Task: estimate the DFT-r2SCAN result for orthorhombic TiVGe₂Si₂ (F222, #22).
Answer: θD from elastic constants 604.2 K

Task: estimate the PET-MAD-S 1.6 (machine-learned potential) result for hcp Cu (P63/mmc).
Answer: θD from elastic constants 341.1 K
In the lab, Cu (Fm-3m) shows a Debye temperature of 342 K (value at absolute zero).